{"compound": "clean TiN(100)", "system": "reaction MoCl5 → MoCl4* + Cl* at a full inhibitor layer of butylphosphonic acid (bound by BuPO3H2 → PC4H10O3* + ½ H2; 5.6 per nm²), less one molecule per cell,, 1.78 nm² supercell", "method": "r2SCAN+rVV10", "remark": "an unconfirmed saddle", "dTS(Mo–Cl), reacting atoms [Å]": 3.62, "dTS(Cl–Ti), reacting atoms [Å]": 4.55}
{"compound": "clean Co(0001)", "system": "reaction MoCl5 → MoCl4* + Cl* at a full inhibitor layer of bis(dimethylamino)dimethylsilane (bound by SiMe2(NMe2)2 → SiC6H17N2* + ½ H2; 0.7 per nm²), 1.47 nm² supercell", "method": "r2SCAN+rVV10", "remark": "other bonds change too", "dTS(Mo–Cl), reacting atoms [Å]": 2.97, "dTS(Cl–Co), reacting atoms [Å]": 2.35}
{"compound": "bare Mo(110)", "system": "reaction MoO2Cl2 → MoO2Cl* + Cl* at a full inhibitor layer of methanethiol (bound by MeSH → CH3S* + ½ H2; 7.8 per nm²), less one molecule per cell,, 1.54 nm² cell", "method": "r2SCAN+rVV10", "d_short(Mo-Cl) of the reacting pairs at the TS [Å]": 2.66, "longer of the two reacting Mo-Cl distances at the TS [Å]": 2.91}
{"compound": "clean W(110)", "system": "reaction MoCl5 → MoCl4* + Cl* at a full inhibitor layer of C6H6 (bound by C6H6 → C6H5* + ½ H2; 2.7 per nm²), 1.48 nm² supercell", "method": "r2SCAN+rVV10", "remark": "the inhibitors move aside, over an unknown barrier", "dTS(Mo–Cl), reacting atoms [Å]": 3.48, "dTS(Mo–W), reacting atoms [Å]": 3.41, "dTS(Cl–W), reacting atoms [Å]": 2.54}